DD-PBE0 on HSE06 geometries gives C on O's site next to W on Hf's site in monoclinic HfO2 [P21/c] (charge -2, spin 1, on the O site with 4 Hf at a mean 2.20 Å, about C1 symmetry, nucleus: Hf with 6 O at 2.06 to 2.28 Å and 1 C at 2.17 Å, 3.24 Å from the atom with the most spin) a net spin on the atom (in its Voronoi cell) of 0.034 electrons.
r²SCAN on HSE06 geometries predicts that a defect pair of a F-on-C substitution and a B-on-Si substitution in 4H-SiC (4H polytype, charge +1, spin 1/2, on the hexagonal site of Si and the quasi-cubic site of C, about C1 symmetry, nucleus: Si with 4 C at 1.89 to 1.92 Å, 3.11 Å from the atom with the most spin) (remark: this charge is never the stable one) has a net spin on the atom (in its Voronoi cell) of 0.017 electrons.